At the transition-state theory with Eckart tunneling on PBE0-D3(BJ)//ωB97X-D3(BJ) level, the vapor-phase protolysis MoOCl3 + HN(CH3)2 -> MoO(N(CH3)2)Cl2 + HCl (remark: the same calculation in ωB97M-V missed its lab check on rates; the pair may be trapped as a complex) shows a common logarithm of the high-pressure limiting rate coefficient in cm³ molecule⁻¹ s⁻¹ at 100 °C of -16.8, a common logarithm of the high-pressure limiting rate coefficient in cm³ molecule⁻¹ s⁻¹ at 200 °C of -16.5, a common logarithm of the high-pressure limiting rate coefficient in cm³ molecule⁻¹ s⁻¹ at 300 °C of -16.2 and a common logarithm of the high-pressure limiting rate coefficient in cm³ molecule⁻¹ s⁻¹ at 400 °C of -15.9.

At the transition-state theory with Eckart tunneling on PW6B95-D3(BJ)//ωB97X-D3(BJ) level, the gas-phase oxidative addition IrCl3 + SiH2Cl2 → IrH(SiHCl2)Cl3 (remark: the same calculation in ωB97M-V missed its lab check on rates; overstated, as the saddle lies below the reactants; may be far slower at low pressure; another path may be far faster; strong spin-orbit coupling is left out) shows a common logarithm of the high-pressure limiting rate coefficient in cm³ molecule⁻¹ s⁻¹ at 100 °C of -10.7, a common logarithm of the high-pressure limiting rate coefficient in cm³ molecule⁻¹ s⁻¹ at 200 °C of -11.6, a common logarithm of the high-pressure limiting rate coefficient in cm³ molecule⁻¹ s⁻¹ at 300 °C of -12.2 and a common logarithm of the high-pressure limiting rate coefficient in cm³ molecule⁻¹ s⁻¹ at 400 °C of -12.6.

At the transition-state theory with Eckart tunneling on PW6B95-D3(BJ)//ωB97X-D3(BJ) level, BBr3 + SiH(CH3)3 → BHBr2 + SiBr(CH3)3 (gas-phase ligand exchange) (remark: not checked against measurements) shows a common logarithm of the high-pressure limiting rate coefficient in cm³ molecule⁻¹ s⁻¹ at 100 °C of -20.4, a common logarithm of the high-pressure limiting rate coefficient in cm³ molecule⁻¹ s⁻¹ at 200 °C of -19.2, a common logarithm of the high-pressure limiting rate coefficient in cm³ molecule⁻¹ s⁻¹ at 300 °C of -18.4 and a common logarithm of the high-pressure limiting rate coefficient in cm³ molecule⁻¹ s⁻¹ at 400 °C of -17.8.

At the transition-state theory with Eckart tunneling on r2SCAN-D4//ωB97X-D3(BJ) level, the protonolysis reaction Ir(OH)3F3(g) + H2O(g) → Ir(OH)4F2(g) + HF(g) (remark: the same calculation in ωB97M-V missed its lab check on rates; strong spin-orbit coupling is left out) shows a common logarithm of the high-pressure limiting rate coefficient in cm³ molecule⁻¹ s⁻¹ at 100 °C of -35.6, a common logarithm of the high-pressure limiting rate coefficient in cm³ molecule⁻¹ s⁻¹ at 200 °C of -30.8, a common logarithm of the high-pressure limiting rate coefficient in cm³ molecule⁻¹ s⁻¹ at 300 °C of -27.7 and a common logarithm of the high-pressure limiting rate coefficient in cm³ molecule⁻¹ s⁻¹ at 400 °C of -25.5.

At the transition-state theory with Eckart tunneling on PBE0-D3(BJ)//ωB97X-D3(BJ) level, the protonolysis reaction ZrCl2I2(g) + HI(g) → ZrClI3(g) + HCl(g) (remark: the same calculation in ωB97M-V missed its lab check on rates) shows a common logarithm of the high-pressure limiting rate coefficient in cm³ molecule⁻¹ s⁻¹ at 100 °C of -17.0, a common logarithm of the high-pressure limiting rate coefficient in cm³ molecule⁻¹ s⁻¹ at 200 °C of -16.2, a common logarithm of the high-pressure limiting rate coefficient in cm³ molecule⁻¹ s⁻¹ at 300 °C of -15.7 and a common logarithm of the high-pressure limiting rate coefficient in cm³ molecule⁻¹ s⁻¹ at 400 °C of -15.3.

At the transition-state theory with Eckart tunneling on ωB97M-V//ωB97X-D3(BJ) level, the formation of Zn(C2H4)(C2H5) and OH from Zn(C2H5)2 and a free O atom via gas-phase abstraction (remark: in ωB97M-V at 300 °C it's limited by collisions, so only an upper bound; overstated, as the saddle lies below the reactants; the pair may be trapped as a complex) shows a common logarithm of the high-pressure limiting rate coefficient in cm³ molecule⁻¹ s⁻¹ at 100 °C of -9.2, a common logarithm of the high-pressure limiting rate coefficient in cm³ molecule⁻¹ s⁻¹ at 200 °C of -9.2, a common logarithm of the high-pressure limiting rate coefficient in cm³ molecule⁻¹ s⁻¹ at 300 °C of -9.1 and a common logarithm of the high-pressure limiting rate coefficient in cm³ molecule⁻¹ s⁻¹ at 400 °C of -9.1.

According to transition-state theory with Eckart tunneling on PW6B95-D3(BJ)//ωB97X-D3(BJ), the gas-phase abstraction Sn(CH3)4 + Cl → Sn(CH2)(CH3)3 + HCl has a common logarithm of the high-pressure limiting rate coefficient in cm³ molecule⁻¹ s⁻¹ at 100 °C of -9.4, a common logarithm of the high-pressure limiting rate coefficient in cm³ molecule⁻¹ s⁻¹ at 200 °C of -9.4, a common logarithm of the high-pressure limiting rate coefficient in cm³ molecule⁻¹ s⁻¹ at 300 °C of -9.5 and a common logarithm of the high-pressure limiting rate coefficient in cm³ molecule⁻¹ s⁻¹ at 400 °C of -9.6.

At the transition-state theory with Eckart tunneling on ωB97M-V//ωB97X-D3(BJ) level, the gas-phase reaction Ru(CH2CHCH2)2(cod) + SiH4 → Ru(CH2CHCH2)(SiH3)(cod) + CH3CHCH2 (cod: 1,5-cyclooctadiene) (remark: not checked against measurements; part of the path wasn't followed, so the barrier may be higher) shows a common logarithm of the high-pressure limiting rate coefficient in cm³ molecule⁻¹ s⁻¹ at 100 °C of -23.3, a common logarithm of the high-pressure limiting rate coefficient in cm³ molecule⁻¹ s⁻¹ at 200 °C of -21.1, a common logarithm of the high-pressure limiting rate coefficient in cm³ molecule⁻¹ s⁻¹ at 300 °C of -19.6 and a common logarithm of the high-pressure limiting rate coefficient in cm³ molecule⁻¹ s⁻¹ at 400 °C of -18.6.

At the transition-state theory with Eckart tunneling on PBE0-D3(BJ)//ωB97X-D3(BJ) level, the gas-phase ligand exchange Mo((CH3)3CN)2Cl2 + Si2H6 → MoH((CH3)3CN)2Cl + SiH3SiH2Cl (remark: not checked against measurements) shows a common logarithm of the high-pressure limiting rate coefficient in cm³ molecule⁻¹ s⁻¹ at 100 °C of -25.6, a common logarithm of the high-pressure limiting rate coefficient in cm³ molecule⁻¹ s⁻¹ at 200 °C of -23.5, a common logarithm of the high-pressure limiting rate coefficient in cm³ molecule⁻¹ s⁻¹ at 300 °C of -22.0 and a common logarithm of the high-pressure limiting rate coefficient in cm³ molecule⁻¹ s⁻¹ at 400 °C of -21.0.

According to transition-state theory with Eckart tunneling on r2SCAN-D4//ωB97X-D3(BJ), the protonolysis reaction WBr3F2(g) + HF(g) → WBr2F3(g) + HBr(g) (remark: the same calculation in ωB97M-V missed its lab check on rates; overstated, as the saddle lies below the reactants; strong spin-orbit coupling is left out) has a common logarithm of the high-pressure limiting rate coefficient in cm³ molecule⁻¹ s⁻¹ at 100 °C of -9.8, a common logarithm of the high-pressure limiting rate coefficient in cm³ molecule⁻¹ s⁻¹ at 200 °C of -10.4, a common logarithm of the high-pressure limiting rate coefficient in cm³ molecule⁻¹ s⁻¹ at 300 °C of -10.9 and a common logarithm of the high-pressure limiting rate coefficient in cm³ molecule⁻¹ s⁻¹ at 400 °C of -11.2.

According to transition-state theory with Eckart tunneling on PW6B95-D3(BJ)//ωB97X-D3(BJ), the CpRh(C4H6) + HCl gas-phase protolysis to Rh(CH2CHCHCH2)Cl + CpH (remark: the same calculation in ωB97M-V missed its lab check on rates; part of the path wasn't followed, so the barrier may be higher) has a common logarithm of the high-pressure limiting rate coefficient in cm³ molecule⁻¹ s⁻¹ at 100 °C of -27.5, a common logarithm of the high-pressure limiting rate coefficient in cm³ molecule⁻¹ s⁻¹ at 200 °C of -24.5, a common logarithm of the high-pressure limiting rate coefficient in cm³ molecule⁻¹ s⁻¹ at 300 °C of -22.4 and a common logarithm of the high-pressure limiting rate coefficient in cm³ molecule⁻¹ s⁻¹ at 400 °C of -21.0.

According to transition-state theory with Eckart tunneling on PW6B95-D3(BJ)//ωB97X-D3(BJ), the gas-phase reaction Ru(acac)2(CO)2 + C6H5OH → Ru(OC6H5)(acac)(CO)2 + Hacac (second reactant: a molecular model of a phenolic hydroxyl; surface modeled: an oxidised carbon mask, or a resist; Hacac: acetylacetone (enol), acac: acetylacetonate) (remark: not checked against measurements; in ωB97M-V at 300 °C it's limited by the products' separation, so only an upper bound; the new group bends back onto the metal, which a surface may not allow) has a common logarithm of the high-pressure limiting rate coefficient in cm³ molecule⁻¹ s⁻¹ at 100 °C of -24.1, a common logarithm of the high-pressure limiting rate coefficient in cm³ molecule⁻¹ s⁻¹ at 200 °C of -20.9, a common logarithm of the high-pressure limiting rate coefficient in cm³ molecule⁻¹ s⁻¹ at 300 °C of -18.8 and a common logarithm of the high-pressure limiting rate coefficient in cm³ molecule⁻¹ s⁻¹ at 400 °C of -17.6.

According to transition-state theory with Eckart tunneling on PW6B95-D3(BJ)//ωB97X-D3(BJ), the gas-phase protolysis SiHCl2F + HF → SiCl2F2 + H2 (remark: the same calculation in ωB97M-V missed its lab check on rates) has a common logarithm of the high-pressure limiting rate coefficient in cm³ molecule⁻¹ s⁻¹ at 100 °C of -31.6, a common logarithm of the high-pressure limiting rate coefficient in cm³ molecule⁻¹ s⁻¹ at 200 °C of -27.8, a common logarithm of the high-pressure limiting rate coefficient in cm³ molecule⁻¹ s⁻¹ at 300 °C of -25.2 and a common logarithm of the high-pressure limiting rate coefficient in cm³ molecule⁻¹ s⁻¹ at 400 °C of -23.4.

According to transition-state theory with Eckart tunneling on PW6B95-D3(BJ)//ωB97X-D3(BJ), the gas-phase protolysis WOCl4 + HN(CH3)2 → WO(N(CH3)2)Cl3 + HCl (remark: the same calculation in ωB97M-V missed its lab check on rates) has a common logarithm of the high-pressure limiting rate coefficient in cm³ molecule⁻¹ s⁻¹ at 100 °C of -19.0, a common logarithm of the high-pressure limiting rate coefficient in cm³ molecule⁻¹ s⁻¹ at 200 °C of -18.1, a common logarithm of the high-pressure limiting rate coefficient in cm³ molecule⁻¹ s⁻¹ at 300 °C of -17.4 and a common logarithm of the high-pressure limiting rate coefficient in cm³ molecule⁻¹ s⁻¹ at 400 °C of -16.9.

At the transition-state theory with Eckart tunneling on ωB97M-V//ωB97X-D3(BJ) level, the protonolysis reaction Al(C2H5)3(g) + CH3CH2OH(g) → Al(CH3CH2O)(C2H5)2(g) + C2H6(g) (remark: this method missed its lab check on rates; overstated, as the saddle lies below the reactants) shows a common logarithm of the high-pressure limiting rate coefficient in cm³ molecule⁻¹ s⁻¹ at 100 °C of -12.1, a common logarithm of the high-pressure limiting rate coefficient in cm³ molecule⁻¹ s⁻¹ at 200 °C of -12.8, a common logarithm of the high-pressure limiting rate coefficient in cm³ molecule⁻¹ s⁻¹ at 300 °C of -13.2 and a common logarithm of the high-pressure limiting rate coefficient in cm³ molecule⁻¹ s⁻¹ at 400 °C of -13.4.

According to transition-state theory with Eckart tunneling on PBE0-D3(BJ)//ωB97X-D3(BJ), CH3OH oxidative addition at Ir(Me-amd)(CO)2 forming IrH(Me-amd)(CH3O)(CO)2 in the gas phase (Me-amd: N,N'-dimethylacetamidinate) (remark: the same calculation in ωB97M-V missed its lab check on rates; may be far slower at low pressure) has a common logarithm of the high-pressure limiting rate coefficient in cm³ molecule⁻¹ s⁻¹ at 100 °C of -35.5, a common logarithm of the high-pressure limiting rate coefficient in cm³ molecule⁻¹ s⁻¹ at 200 °C of -31.2, a common logarithm of the high-pressure limiting rate coefficient in cm³ molecule⁻¹ s⁻¹ at 300 °C of -28.3 and a common logarithm of the high-pressure limiting rate coefficient in cm³ molecule⁻¹ s⁻¹ at 400 °C of -26.2.

At the transition-state theory with Eckart tunneling on PBE0-D3(BJ)//ωB97X-D3(BJ) level, the gas-phase protolysis SiH2I2 + (CH3)3CNH2 → SiH2INHC(CH3)3 + HI (remark: the same calculation in ωB97M-V missed its lab check on rates) shows a common logarithm of the high-pressure limiting rate coefficient in cm³ molecule⁻¹ s⁻¹ at 100 °C of -14.4, a common logarithm of the high-pressure limiting rate coefficient in cm³ molecule⁻¹ s⁻¹ at 200 °C of -14.6, a common logarithm of the high-pressure limiting rate coefficient in cm³ molecule⁻¹ s⁻¹ at 300 °C of -14.7 and a common logarithm of the high-pressure limiting rate coefficient in cm³ molecule⁻¹ s⁻¹ at 400 °C of -14.8.

According to transition-state theory with Eckart tunneling on ωB97M-V//ωB97X-D3(BJ), the protonolysis reaction W(NH2)3Br2(g) + NH3(g) → W(NH2)4Br(g) + HBr(g) (remark: this method missed its lab check on rates; strong spin-orbit coupling is left out) has a common logarithm of the high-pressure limiting rate coefficient in cm³ molecule⁻¹ s⁻¹ at 100 °C of -19.3, a common logarithm of the high-pressure limiting rate coefficient in cm³ molecule⁻¹ s⁻¹ at 200 °C of -17.9, a common logarithm of the high-pressure limiting rate coefficient in cm³ molecule⁻¹ s⁻¹ at 300 °C of -17.0 and a common logarithm of the high-pressure limiting rate coefficient in cm³ molecule⁻¹ s⁻¹ at 400 °C of -16.4.

At the transition-state theory with Eckart tunneling on PW6B95-D3(BJ)//ωB97X-D3(BJ) level, the vapor-phase conversion of CuI into CuH(CH3O)I via CH3OH oxidative addition (remark: the same calculation in ωB97M-V missed its lab check on rates; needs a change of spin, so may be far slower; may be far slower at low pressure; a path in another spin may be far faster) shows a log10 of the triplet-channel high-pressure limiting rate coefficient in cm³ molecule⁻¹ s⁻¹ at 100 °C of -50.2, a log10 of the triplet-channel high-pressure limiting rate coefficient in cm³ molecule⁻¹ s⁻¹ at 200 °C of -42.3, a log10 of the triplet-channel high-pressure limiting rate coefficient in cm³ molecule⁻¹ s⁻¹ at 300 °C of -37.1 and a log10 of the triplet-channel high-pressure limiting rate coefficient in cm³ molecule⁻¹ s⁻¹ at 400 °C of -33.3.

At the transition-state theory with Eckart tunneling on ωB97M-V//ωB97X-D3(BJ) level, the gas-phase protolysis MoCp2Cl2 + N2H4 → Mo(NH2NH)Cp2Cl + HCl (remark: this method missed its lab check on rates) shows a common logarithm of the high-pressure limiting rate coefficient in cm³ molecule⁻¹ s⁻¹ at 100 °C of -28.8, a common logarithm of the high-pressure limiting rate coefficient in cm³ molecule⁻¹ s⁻¹ at 200 °C of -25.9, a common logarithm of the high-pressure limiting rate coefficient in cm³ molecule⁻¹ s⁻¹ at 300 °C of -24.0 and a common logarithm of the high-pressure limiting rate coefficient in cm³ molecule⁻¹ s⁻¹ at 400 °C of -22.6.

According to transition-state theory with Eckart tunneling on PW6B95-D3(BJ)//ωB97X-D3(BJ), the protonolysis reaction BBr3(g) + (CH3)3CNH2(g) → BBr2NHC(CH3)3(g) + HBr(g) (remark: the same calculation in ωB97M-V missed its lab check on rates; overstated, as the saddle lies below the reactants) has a common logarithm of the high-pressure limiting rate coefficient in cm³ molecule⁻¹ s⁻¹ at 100 °C of -13.8, a common logarithm of the high-pressure limiting rate coefficient in cm³ molecule⁻¹ s⁻¹ at 200 °C of -14.1, a common logarithm of the high-pressure limiting rate coefficient in cm³ molecule⁻¹ s⁻¹ at 300 °C of -14.3 and a common logarithm of the high-pressure limiting rate coefficient in cm³ molecule⁻¹ s⁻¹ at 400 °C of -14.5.

At the transition-state theory with Eckart tunneling on CCSD(T)//ωB97X-D3(BJ) level, the gas-phase ligand exchange WH3Cl2 + SiH4 → WH4Cl + SiH3Cl (remark: not checked against measurements; strong spin-orbit coupling is left out; its basis overbinds saddles with such heavy atoms, so the barrier is probably too low) shows a common logarithm of the high-pressure limiting rate coefficient in cm³ molecule⁻¹ s⁻¹ at 100 °C of -23.4, a common logarithm of the high-pressure limiting rate coefficient in cm³ molecule⁻¹ s⁻¹ at 200 °C of -21.3, a common logarithm of the high-pressure limiting rate coefficient in cm³ molecule⁻¹ s⁻¹ at 300 °C of -19.8 and a common logarithm of the high-pressure limiting rate coefficient in cm³ molecule⁻¹ s⁻¹ at 400 °C of -18.8.

At the transition-state theory with Eckart tunneling on PBE0-D3(BJ)//ωB97X-D3(BJ) level, the gas-phase silylation WH2Cp2 + Si2Cl6 → WH(SiCl3)Cp2 + SiHCl3 (remark: not checked against measurements; part of the path wasn't followed, so the barrier may be higher) shows a common logarithm of the high-pressure limiting rate coefficient in cm³ molecule⁻¹ s⁻¹ at 100 °C of -25.2, a common logarithm of the high-pressure limiting rate coefficient in cm³ molecule⁻¹ s⁻¹ at 200 °C of -23.3, a common logarithm of the high-pressure limiting rate coefficient in cm³ molecule⁻¹ s⁻¹ at 300 °C of -22.0 and a common logarithm of the high-pressure limiting rate coefficient in cm³ molecule⁻¹ s⁻¹ at 400 °C of -21.1.

According to transition-state theory with Eckart tunneling on PBE0-D3(BJ)//ωB97X-D3(BJ), gas-phase protolytic ligand exchange between AlH(CH3)2 and CH3C(O)OH forming Al(CH3C(O)O)(CH3)2 and H2 (remark: the same calculation in ωB97M-V missed its lab check on rates; in ωB97M-V at 300 °C it's limited by collisions, so only an upper bound; overstated, as the saddle lies below the reactants) has a common logarithm of the high-pressure limiting rate coefficient in cm³ molecule⁻¹ s⁻¹ at 100 °C of -9.4, a common logarithm of the high-pressure limiting rate coefficient in cm³ molecule⁻¹ s⁻¹ at 200 °C of -9.3, a common logarithm of the high-pressure limiting rate coefficient in cm³ molecule⁻¹ s⁻¹ at 300 °C of -9.3 and a common logarithm of the high-pressure limiting rate coefficient in cm³ molecule⁻¹ s⁻¹ at 400 °C of -9.3.

According to transition-state theory with Eckart tunneling on r2SCAN-D4//ωB97X-D3(BJ), the gas-phase abstraction Ru(dmbd)(CO)3 + O → Ru(CH3C(CH2)C(CH2)CH2)(CO)3 + OH (dmbd: 2,3-dimethylbutadiene) (remark: not checked against measurements; in ωB97M-V at 300 °C it's limited by collisions, so only an upper bound; overstated, as the saddle lies below the reactants; the pair may be trapped as a complex) has a common logarithm of the high-pressure limiting rate coefficient in cm³ molecule⁻¹ s⁻¹ at 100 °C of -9.2, a common logarithm of the high-pressure limiting rate coefficient in cm³ molecule⁻¹ s⁻¹ at 200 °C of -9.2, a common logarithm of the high-pressure limiting rate coefficient in cm³ molecule⁻¹ s⁻¹ at 300 °C of -9.2 and a common logarithm of the high-pressure limiting rate coefficient in cm³ molecule⁻¹ s⁻¹ at 400 °C of -9.1.

According to transition-state theory with Eckart tunneling on PBE0-D3(BJ)//ωB97X-D3(BJ), the protonolysis reaction GeH4(g) + PH3(g) → GeH3PH2(g) + H2(g) (remark: the same calculation in ωB97M-V missed its lab check on rates) has a common logarithm of the high-pressure limiting rate coefficient in cm³ molecule⁻¹ s⁻¹ at 100 °C of -43.1, a common logarithm of the high-pressure limiting rate coefficient in cm³ molecule⁻¹ s⁻¹ at 200 °C of -36.9, a common logarithm of the high-pressure limiting rate coefficient in cm³ molecule⁻¹ s⁻¹ at 300 °C of -32.6 and a common logarithm of the high-pressure limiting rate coefficient in cm³ molecule⁻¹ s⁻¹ at 400 °C of -29.4.

According to transition-state theory with Eckart tunneling on ωB97M-V//ωB97X-D3(BJ), the vapor-phase exchange reaction of Hf(CH3O)4 with SiH3N(CH3)2 yielding Hf(N(CH3)2)(CH3O)3 and SiH3OCH3 (remark: not checked against measurements; part of the path wasn't followed, so the barrier may be higher) has a common logarithm of the high-pressure limiting rate coefficient in cm³ molecule⁻¹ s⁻¹ at 100 °C of -18.7, a common logarithm of the high-pressure limiting rate coefficient in cm³ molecule⁻¹ s⁻¹ at 200 °C of -17.9, a common logarithm of the high-pressure limiting rate coefficient in cm³ molecule⁻¹ s⁻¹ at 300 °C of -17.4 and a common logarithm of the high-pressure limiting rate coefficient in cm³ molecule⁻¹ s⁻¹ at 400 °C of -16.9.

At the transition-state theory with Eckart tunneling on CCSD(T)//ωB97X-D3(BJ) level, the protonolysis reaction SiBr3I(g) + HI(g) → SiBr2I2(g) + HBr(g) (remark: the same calculation in ωB97M-V missed its lab check on rates; its basis overbinds saddles with such heavy atoms, so the barrier is probably too low) shows a common logarithm of the high-pressure limiting rate coefficient in cm³ molecule⁻¹ s⁻¹ at 100 °C of -37.9, a common logarithm of the high-pressure limiting rate coefficient in cm³ molecule⁻¹ s⁻¹ at 200 °C of -32.7, a common logarithm of the high-pressure limiting rate coefficient in cm³ molecule⁻¹ s⁻¹ at 300 °C of -29.2 and a common logarithm of the high-pressure limiting rate coefficient in cm³ molecule⁻¹ s⁻¹ at 400 °C of -26.7.

According to transition-state theory with Eckart tunneling on PBE0-D3(BJ)//ωB97X-D3(BJ), the protonolysis reaction MoO(OH)Cl3(g) + H2O(g) → MoO(OH)2Cl2(g) + HCl(g) (remark: the same calculation in ωB97M-V missed its lab check on rates) has a common logarithm of the high-pressure limiting rate coefficient in cm³ molecule⁻¹ s⁻¹ at 100 °C of -14.3, a common logarithm of the high-pressure limiting rate coefficient in cm³ molecule⁻¹ s⁻¹ at 200 °C of -14.3, a common logarithm of the high-pressure limiting rate coefficient in cm³ molecule⁻¹ s⁻¹ at 300 °C of -14.2 and a common logarithm of the high-pressure limiting rate coefficient in cm³ molecule⁻¹ s⁻¹ at 400 °C of -14.1.

At the transition-state theory with Eckart tunneling on PBE0-D3(BJ)//ωB97X-D3(BJ) level, the gas-phase protolysis AlH(CH3)Cl + HCl → AlHCl2 + CH4 (remark: the same calculation in ωB97M-V missed its lab check on rates) shows a common logarithm of the high-pressure limiting rate coefficient in cm³ molecule⁻¹ s⁻¹ at 100 °C of -13.0, a common logarithm of the high-pressure limiting rate coefficient in cm³ molecule⁻¹ s⁻¹ at 200 °C of -13.0, a common logarithm of the high-pressure limiting rate coefficient in cm³ molecule⁻¹ s⁻¹ at 300 °C of -13.0 and a common logarithm of the high-pressure limiting rate coefficient in cm³ molecule⁻¹ s⁻¹ at 400 °C of -13.0.

At the transition-state theory with Eckart tunneling on r2SCAN-D4//ωB97X-D3(BJ) level, the protonolysis reaction Al(CH3)2Cl(g) + CH3CH2OH(g) → Al(CH3CH2O)(CH3)Cl(g) + CH4(g) (remark: the same calculation in ωB97M-V missed its lab check on rates; overstated, as the saddle lies below the reactants) shows a common logarithm of the high-pressure limiting rate coefficient in cm³ molecule⁻¹ s⁻¹ at 100 °C of -9.8, a common logarithm of the high-pressure limiting rate coefficient in cm³ molecule⁻¹ s⁻¹ at 200 °C of -10.8, a common logarithm of the high-pressure limiting rate coefficient in cm³ molecule⁻¹ s⁻¹ at 300 °C of -11.5 and a common logarithm of the high-pressure limiting rate coefficient in cm³ molecule⁻¹ s⁻¹ at 400 °C of -11.9.

According to transition-state theory with Eckart tunneling on PW6B95-D3(BJ)//ωB97X-D3(BJ), the protonolysis reaction SiF3CH3(g) + HF(g) → SiF4(g) + CH4(g) (remark: the same calculation in ωB97M-V missed its lab check on rates) has a common logarithm of the high-pressure limiting rate coefficient in cm³ molecule⁻¹ s⁻¹ at 100 °C of -33.6, a common logarithm of the high-pressure limiting rate coefficient in cm³ molecule⁻¹ s⁻¹ at 200 °C of -29.4, a common logarithm of the high-pressure limiting rate coefficient in cm³ molecule⁻¹ s⁻¹ at 300 °C of -26.6 and a common logarithm of the high-pressure limiting rate coefficient in cm³ molecule⁻¹ s⁻¹ at 400 °C of -24.6.